First-principles data

formula, space group, functional, minimum first-shell distance around N [Å], distance from N to its farthest first-shell neighbor [Å]
YScGaN3, Cm, PBEsol, 2.033, 2.494